Calculated properties

Task: estimate the PBE+D3(BJ) result for a 2D form of brucite MgH2O2 (3 layers).
Answer: cleavage energy 0.6 J/m²

Task: estimate the r²SCAN result for a (11-20) slab of MgHgSeTe (R3m, no. 160) (8.9 Å film).
Answer: E_vac − E_CBM 4.1 eV

Q: What does PBE0@PBE give for a (11-20) slab of CdZnTe2 (P3m1, no. 156) (8.8 Å film)?
A: The E_vac − E_VBM is 6.2 eV.

Q: What does r²SCAN give for a (1 0 0) slab of GaAl4P5 (Imm2, no. 44) (3.9 Å film)?
A: The average nearest-neighbor distance is 2.280 Å, the z_max − z_min of the slab's atomic positions is 2.287 Å and the smallest interatomic separation is 2.274 Å.